rev-vdW-DF2 run on Pb3SeO6 (P21/m) finished: ρ = 7.609 g/cm3, ⟨d_NN⟩ = 1.974 angstrom, unit-cell parameter a = 7.276 angstrom, cell parameter along the b axis = 5.823 angstrom, lattice parameter c = 8.500 angstrom, lattice parameter β (conventional cell) = 105.1 degrees
r²SCAN run on Pb3Ge5 (Pm) finished: ρ = 7.197 g/cm3, ⟨d_NN⟩ = 2.606 angstrom, unit-cell parameter a = 7.084 angstrom, cell parameter along the b axis = 4.057 angstrom, lattice parameter c = 8.032 angstrom, lattice parameter β (conventional cell) = 100.2 degrees
GGA-PBEsol run on geversite (platinum diantimonide) finished: ρ = 10.81 g/cm3, ⟨d_NN⟩ = 2.676 angstrom, unit-cell parameter a = 6.459 angstrom, mean distance d_avg of the 4 nearest atoms from the Sb site = 2.711 angstrom; vs expt.: density = 10.964 g/cm³ (300 K), a = 6.44 Å (pyrite type)
GGA-PBE run on Co (cobalt) (Fm-3m) (remark: doubtful) finished: ρ = 9.539 g/cm3, ⟨d_NN⟩ = 2.439 angstrom, unit-cell parameter a = 3.449 angstrom, mean distance d_avg of the 12 nearest atoms from the Co site = 2.439 angstrom; vs expt.: density = 8.7 g/cm³ (β, 293 K), a = 3.55 Å (fcc, 298 K)
GGA-PBE run on MnCu3 (P4/mmm) (remark: not the ground state) finished: ρ = 8.147 g/cm3, ⟨d_NN⟩ = 2.553 angstrom, unit-cell parameter a = 2.700 angstrom, lattice parameter c = 6.868 angstrom, mean distance d_avg of the 12 nearest atoms from the Mn site = 2.631 angstrom
GGA-PBE run on NaFe4Sb12 (Im-3), ε_biax = +1.5% in the (001) plane finished: ρ = 7.103 g/cm3, ⟨d_NN⟩ = 2.623 angstrom, smallest first-neighbour distance of antimony = 2.557 angstrom, longest Sb bond length in the first coordination shell = 2.594 angstrom, strain component in the direction normal to (001) = -0.617 %
r²SCAN run on NaBaHfBiO6 (P42/mmc) finished: ρ = 7.502 g/cm3, ⟨d_NN⟩ = 2.232 angstrom, unit-cell parameter a = 5.858 angstrom, lattice parameter c = 8.306 angstrom
GGA-PBE run on MnWSb2 (P-3m1), at 6 gigapascals finished: ρ = 10.94 g/cm3, ⟨d_NN⟩ = 2.638 angstrom, smallest first-neighbour distance of antimony = 2.606 angstrom, longest Sb bond length in the first coordination shell = 2.735 angstrom, volume change = -12.62 %
rVV10 run on ReAsBr (P-6m2) finished: ρ = 9.256 g/cm3, ⟨d_NN⟩ = 2.649 angstrom, unit-cell parameter a = 3.181 angstrom, lattice parameter c = 13.96 angstrom, mean distance d_avg of the 3 nearest atoms from the As site = 2.580 angstrom
GGA-PBEsol run on Hf4AuCuAl6 (C2/m) finished: ρ = 9.469 g/cm3, ⟨d_NN⟩ = 2.700 angstrom, unit-cell parameter a = 8.890 angstrom, cell parameter along the b axis = 5.251 angstrom, lattice parameter c = 9.089 angstrom, lattice parameter β (conventional cell) = 110.0 degrees
GGA-PBEsol run on AgCl (F-43m) finished: ρ = 4.676 g/cm3, ⟨d_NN⟩ = 2.547 angstrom, unit-cell parameter a = 5.883 angstrom, shortest distance between silver and a neighbouring atom = 2.547 angstrom; vs expt.: AgCl (Fm-3m): density = 5.53 g/cm³
GGA-PBEsol run on HfZrC2 (P4/mmm) finished: ρ = 9.768 g/cm3, ⟨d_NN⟩ = 2.320 angstrom, unit-cell parameter a = 3.280 angstrom, lattice parameter c = 4.640 angstrom, mean distance d_avg of the 6 nearest atoms from the Zr site = 2.320 angstrom
GGA-PBE run on ZnCNi3 (Pm-3m), ε_biax = +1% in the (001) plane finished: ρ = 7.755 g/cm3, ⟨d_NN⟩ = 2.044 angstrom, smallest first-neighbour distance of zinc = 2.670 angstrom, longest Zn bond length in the first coordination shell = 2.692 angstrom
GGA-PBE run on Ge (germanium) finished: ρ = 5.053 g/cm3, ⟨d_NN⟩ = 2.494 angstrom, unit-cell parameter a = 5.759 angstrom, mean distance d_avg of the 4 nearest atoms from the Ge site = 2.494 angstrom; vs expt.: density = 5.32 g/cm³ (α), a = 5.657 Å (fcc lattice)
GGA-PBEsol run on NiFe3O6 (R3) (remark: doubtful) finished: ρ = 6.232 g/cm3, ⟨d_NN⟩ = 1.872 angstrom, unit-cell parameter a = 4.767 angstrom, lattice parameter c = 13.09 angstrom, mean distance d_avg of the 6 nearest atoms from the Ni site = 1.968 angstrom
GGA-PBEsol run on InB2N2Sb (Cm) finished: ρ = 3.821 g/cm3, ⟨d_NN⟩ = 1.624 angstrom, unit-cell parameter a = 16.19 angstrom, cell parameter along the b axis = 2.998 angstrom, lattice parameter c = 11.27 angstrom, lattice parameter β (conventional cell) = 114.6 degrees
GGA-PBEsol run on HfZr (Pm-3m) finished: ρ = 10.42 g/cm3, ⟨d_NN⟩ = 3.034 angstrom, unit-cell parameter a = 3.503 angstrom, shortest distance between zirconium and a neighbouring atom = 3.034 angstrom
GGA-PBEsol run on FeCo2PdNi4 (P-4m2) finished: ρ = 9.606 g/cm3, ⟨d_NN⟩ = 2.470 angstrom, unit-cell parameter a = 3.557 angstrom, lattice parameter c = 7.034 angstrom, mean distance d_avg of the 12 nearest atoms from the Pd site = 2.537 angstrom
GGA-PBE run on ordered GaAs0.25P0.75 (Amm2) finished: ρ = 4.305 g/cm3, ⟨d_NN⟩ = 2.396 angstrom, unit-cell parameter a = 3.934 angstrom, cell parameter along the b axis = 7.870 angstrom, lattice parameter c = 11.13 angstrom, mean distance d_avg of the 4 nearest atoms from the P site = 2.397 angstrom
GGA-PBE run on Sb2PAs (P-4m2) finished: ρ = 4.904 g/cm3, ⟨d_NN⟩ = 2.713 angstrom, unit-cell parameter a = 3.935 angstrom, lattice parameter c = 7.641 angstrom, mean distance d_avg of the 4 nearest atoms from the Sb site = 2.743 angstrom
GGA-PBE run on Rb4AgInH8 (Cmmm) finished: ρ = 2.844 g/cm3, ⟨d_NN⟩ = 2.149 angstrom, unit-cell parameter a = 8.367 angstrom, cell parameter along the b axis = 8.504 angstrom, lattice parameter c = 9.397 angstrom, mean distance d_avg of the 8 nearest atoms from the Rb site = 3.103 angstrom
PBE+D3(BJ) run on CdS (cadmium(II) sulfide) (P-6m2) finished: ρ = 5.814 g/cm3, ⟨d_NN⟩ = 2.751 angstrom, unit-cell parameter a = 3.731 angstrom, lattice parameter c = 3.422 angstrom, shortest distance between cadmium and a neighbouring atom = 2.751 angstrom; vs expt.: CdS (wurtzite, zincblende): density = 4.82 g/cm³ (300 K)
GGA-PBEsol run on Au2Ag2In (P3m1) finished: ρ = 13.47 g/cm3, ⟨d_NN⟩ = 2.876 angstrom, unit-cell parameter a = 2.970 angstrom, lattice parameter c = 23.38 angstrom, mean distance d_avg of the 12 nearest atoms from the Ag site = 2.924 angstrom
r²SCAN run on B1 strontium selenide finished: ρ = 4.469 g/cm3, ⟨d_NN⟩ = 3.140 angstrom, unit-cell parameter a = 6.279 angstrom, mean distance d_avg of the 6 nearest atoms from the Se site = 3.140 angstrom; vs expt.: density = 4.54 g/cm³, a = 6.243 Å (NaCl type, 298 K)
GGA-PBE run on CsCl-type nickel monoaluminide, uniaxial [110] strain of -1% finished: ρ = 5.897 g/cm3, ⟨d_NN⟩ = 2.495 angstrom, smallest first-neighbour distance of nickel = 2.495 angstrom, longest Ni bond length in the first coordination shell = 2.510 angstrom, average Poisson strain = 0.282 %; vs expt.: unstrained NiAl (Pm-3m): density = 5.9 g/cm³ (298 K)
GGA-PBE run on PdPt5 (P-6m2) finished: ρ = 19.13 g/cm3, ⟨d_NN⟩ = 2.760 angstrom, unit-cell parameter a = 2.760 angstrom, lattice parameter c = 14.23 angstrom, mean distance d_avg of the 12 nearest atoms from the Pt site = 2.811 angstrom
GGA-PBE run on PbMnO2 (R-3m) finished: ρ = 8.675 g/cm3, ⟨d_NN⟩ = 2.282 angstrom, unit-cell parameter a = 3.141 angstrom, lattice parameter c = 19.77 angstrom, mean distance d_avg of the 6 nearest atoms from the Pb site = 2.934 angstrom
GGA-PBEsol run on HfMoSe4 (Cmmm) finished: ρ = 7.102 g/cm3, ⟨d_NN⟩ = 2.524 angstrom, unit-cell parameter a = 8.879 angstrom, cell parameter along the b axis = 8.937 angstrom, lattice parameter c = 3.479 angstrom, mean distance d_avg of the 6 nearest atoms from the Mo site = 2.511 angstrom
GGA-PBEsol run on ScAuP (P-62m) finished: ρ = 8.994 g/cm3, unit-cell parameter a = 6.699 angstrom, lattice parameter c = 3.889 angstrom, mean distance d_avg of the 12 nearest atoms from the Au site = 2.890 angstrom
GGA-PBEsol run on cubic perovskite BiGaO3 finished: ρ = 9.488 g/cm3, ⟨d_NN⟩ = 2.086 angstrom, unit-cell parameter a = 3.853 angstrom, mean distance d_avg of the 12 nearest atoms from the Bi site = 2.724 angstrom
GGA-PBEsol run on AuNiPdSn (P3m1) finished: ρ = 12.02 g/cm3, ⟨d_NN⟩ = 2.593 angstrom, unit-cell parameter a = 3.101 angstrom, lattice parameter c = 7.979 angstrom, mean distance d_avg of the 12 nearest atoms from the Au site = 2.966 angstrom
GGA-PBEsol run on CaAl2ZrO6 (R32) finished: ρ = 4.763 g/cm3, ⟨d_NN⟩ = 1.932 angstrom, unit-cell parameter a = 5.208 angstrom, lattice parameter c = 12.52 angstrom, mean distance d_avg of the 3 nearest atoms from the Ca site = 2.232 angstrom